DFT results

According to r²SCAN, tetragonal AuTiHf2 in P4/mmm, No. 123 has a field gradient Vzz (Hf) of 2.58 ×10²¹ V/m², a quadrupole coupling size (Hf) of 210 MHz and a highest NQR line (Hf) of 45.0 MHz.